HSE06 gives B vacancy in Cu2InBSe4 (space group I-4) a (−2/−1) double acceptor level above the valence band of 0.82 eV, a (−2/−1) double acceptor level below the conduction band of 0.89 eV, a (−3/−2) triple acceptor level above the valence band of 1.19 eV and a (−3/−2) triple acceptor level below the conduction band of 0.52 eV.